DFT results

crystal  case  method  remark  σEf at the most stable site, over samples, q = +2 [eV]  σEf at the most stable site, over samples, q = 0 [eV]
an O vacancy in amorphous In-Ga-Zn oxide (In:Ga:Zn = 1:4:1)  Fermi level at the conduction band minimum, against ½O2  DFT-r2SCAN  a learned potential made the glass; not checked against measurements  0.29  0.23
missing oxygen atom in the amorphous InGaZnO4 network  Fermi level at the conduction band edge, relative to ½O2  HISS  a learned potential made the glass; not checked against measurements  0.23  0.35